Calculated properties

[PBE] AlN (Fm-3m), (110) surface, 10.1 Å film: VBM depth below vacuum = 4.6 eV; vs lab value: AlN (P63mc): ionisation energy = 9.5 eV (air-exposed epitaxial film, unchanged after sputter and anneal, synchrotron ARUPS)